{"compound": "monoclinic LiTaOF4", "space_group": "#15", "method": "r²SCAN+rVV10", "theoretical density [g/cm^3]": 5.21, "energy above the lowest-energy combination of other phases [meV atom⁻¹]": 11, "E_coh [eV/atom]": 5.73}
{"compound": "A-type lanthana", "method": "r²SCAN", "theoretical density [g/cm^3]": 6.58, "E_coh [eV/atom]": 6.96, "measured": "density 6.51 g/cm³ (theoretical full density), cohesive energy 7.052 eV per atom (heats of formation)"}
{"compound": "rhombohedral CaNi3", "space_group": "#166", "method": "r²SCAN+rVV10", "theoretical density [g/cm^3]": 6.41, "energy above the lowest-energy combination of other phases [meV atom⁻¹]": -7, "E_coh [eV/atom]": 4.34, "D(EF) [per eV per atom]": 0.67}
{"compound": "trigonal TlSnS2", "space_group": "#164", "method": "PBEsol", "theoretical density [g/cm^3]": 6.73, "D(EF) [per eV per atom]": 0.36}
{"compound": "hexagonal EuCuSn", "space_group": "#194", "method": "r²SCAN+rVV10", "theoretical density [g/cm^3]": 7.67, "energy above the lowest-energy combination of other phases [meV atom⁻¹]": 53, "E_coh [eV/atom]": 3.84, "D(EF) [per eV per atom]": 1.19}
{"compound": "orthorhombic Sc2MgAu4Al2", "space_group": "#38", "system": "spin-restricted", "method": "r²SCAN", "theoretical density [g/cm^3]": 9.64, "E_coh [eV/atom]": 4.10, "D(EF) [per eV per atom]": 0.567}
{"compound": "monoclinic Cs2Rh2Sn3O10", "space_group": "#12", "method": "r²SCAN", "theoretical density [g/cm^3]": 6.86, "energy above the lowest-energy combination of other phases [meV atom⁻¹]": -21, "E_coh [eV/atom]": 4.53}
{"compound": "Fe3Cr2Si3O12 garnet", "method": "r²SCAN+U", "theoretical density [g/cm^3]": 4.55, "energy above the lowest-energy combination of other phases [meV atom⁻¹]": 34}
{"compound": "AlVMo2O6", "space_group": "R32", "method": "r²SCAN+U", "theoretical density [g/cm^3]": 5.74, "energy above the lowest-energy combination of other phases [meV atom⁻¹]": 18}
{"compound": "rhombohedral ScHfCoAs2", "space_group": "#160", "method": "r²SCAN", "theoretical density [g/cm^3]": 7.93, "energy above the lowest-energy combination of other phases [meV atom⁻¹]": 72, "E_coh [eV/atom]": 5.23, "D(EF) [per eV per atom]": 0.03}
{"compound": "trigonal YCuZnP2", "space_group": "#156", "method": "r²SCAN", "theoretical density [g/cm^3]": 5.25, "energy above the lowest-energy combination of other phases [meV atom⁻¹]": -30, "E_coh [eV/atom]": 4.17}
{"compound": "Cs2NdBiO5", "space_group": "Imma", "method": "r²SCAN", "theoretical density [g/cm^3]": 5.94, "energy above the lowest-energy combination of other phases [meV atom⁻¹]": 248, "D(EF) [per eV per atom]": 0.35}
{"compound": "monoclinic Hf2Sn3O10", "space_group": "#12", "method": "r²SCAN", "theoretical density [g/cm^3]": 7.97, "E_coh [eV/atom]": 5.91}
{"compound": "triclinic As4OS3·H2O", "space_group": "#1", "method": "r²SCAN+D4", "theoretical density [g/cm^3]": 3.22, "energy above the lowest-energy combination of other phases [meV atom⁻¹]": 51}
{"compound": "trigonal Hf4C3Br2", "space_group": "#164", "method": "r²SCAN+rVV10", "theoretical density [g/cm^3]": 10.42, "energy above the lowest-energy combination of other phases [meV atom⁻¹]": 54, "E_coh [eV/atom]": 7.09, "D(EF) [per eV per atom]": 0.28}
{"compound": "rhombohedral Ni3Al6Si", "space_group": "#166", "system": "spin-restricted", "method": "r²SCAN", "theoretical density [g/cm^3]": 4.33, "E_coh [eV/atom]": 4.47, "D(EF) [per eV per atom]": 0.21}
{"compound": "tetragonal lithium iron(III) oxide", "space_group": "#122", "method": "r²SCAN", "theoretical density [g/cm^3]": 3.63, "E_coh [eV/atom]": 4.91, "measured": "LiFeO2 (cubic, Fm-3m): density 4.368 g/cm³ (single crystal)"}
{"compound": "monoclinic RbAg2NbSe4", "space_group": "#12", "method": "r²SCAN", "theoretical density [g/cm^3]": 4.96, "energy above the lowest-energy combination of other phases [meV atom⁻¹]": 35, "E_coh [eV/atom]": 3.65}
{"compound": "orthorhombic Cr4BeB3", "space_group": "#44", "system": "spin-restricted", "method": "PBE", "theoretical density [g/cm^3]": 6.03, "E_coh [eV/atom]": 5.28, "D(EF) [per eV per atom]": 0.54}
{"compound": "tetragonal Hf2AgCd", "space_group": "#129", "method": "r²SCAN", "theoretical density [g/cm^3]": 11.72, "energy above the lowest-energy combination of other phases [meV atom⁻¹]": -17, "E_coh [eV/atom]": 4.28, "D(EF) [per eV per atom]": 0.33}
{"compound": "Ta2S", "space_group": "P4/nmm", "method": "PBE", "theoretical density [g/cm^3]": 12.25, "energy above the lowest-energy combination of other phases [meV atom⁻¹]": 67, "E_coh [eV/atom]": 7.02, "D(EF) [per eV per atom]": 0.69}
{"compound": "TiNi3", "space_group": "R-3m", "method": "PBE", "theoretical density [g/cm^3]": 7.90, "energy above the lowest-energy combination of other phases [meV atom⁻¹]": 7, "E_coh [eV/atom]": 5.37, "D(EF) [per eV per atom]": 0.25}
{"compound": "rhombohedral lithium tantalate", "space_group": "#167", "method": "r²SCAN", "theoretical density [g/cm^3]": 7.39, "energy above the lowest-energy combination of other phases [meV atom⁻¹]": 17, "E_coh [eV/atom]": 6.54, "measured": "LiTaO3 (R3c): density 7450 kg/m³ (single crystal, trigonal 3m)"}
{"compound": "CuCoFeO4", "space_group": "Imma", "method": "r²SCAN+U", "theoretical density [g/cm^3]": 5.51, "energy above the lowest-energy combination of other phases [meV atom⁻¹]": 45, "D(EF) [per eV per atom]": 0.11}
{"compound": "rock-salt cerium monoxide", "method": "r²SCAN", "theoretical density [g/cm^3]": 8.45, "E_coh [eV/atom]": 6.47, "measured": "density 7.9 g/cm³"}
{"compound": "monoclinic Mg5Tl", "space_group": "#8", "system": "spin-restricted", "method": "r²SCAN", "theoretical density [g/cm^3]": 3.87, "E_coh [eV/atom]": 1.77, "D(EF) [per eV per atom]": 0.37}
{"compound": "orthorhombic BaMn3O4", "space_group": "#31", "method": "r²SCAN+U", "theoretical density [g/cm^3]": 4.93}
{"compound": "rhombohedral Ba2ScNbO6", "space_group": "#166", "method": "r²SCAN", "theoretical density [g/cm^3]": 5.99, "energy above the lowest-energy combination of other phases [meV atom⁻¹]": 21, "E_coh [eV/atom]": 6.56}
{"compound": "trigonal Na2GeP2S6", "space_group": "#149", "method": "r²SCAN+rVV10", "theoretical density [g/cm^3]": 2.52, "energy above the lowest-energy combination of other phases [meV atom⁻¹]": 25, "E_coh [eV/atom]": 3.57}
{"compound": "cubic Li3TaSe4", "space_group": "#215", "method": "r²SCAN+rVV10", "theoretical density [g/cm^3]": 3.63, "energy above the lowest-energy combination of other phases [meV atom⁻¹]": 52, "E_coh [eV/atom]": 4.13}
{"compound": "tetragonal Ti2ZnH2", "space_group": "#139", "method": "r²SCAN+D3", "theoretical density [g/cm^3]": 5.33, "energy above the lowest-energy combination of other phases [meV atom⁻¹]": 41, "D(EF) [per eV per atom]": 0.56}
{"compound": "tetragonal SrCrO2", "space_group": "#123", "method": "r²SCAN+U", "theoretical density [g/cm^3]": 5.22, "energy above the lowest-energy combination of other phases [meV atom⁻¹]": 37}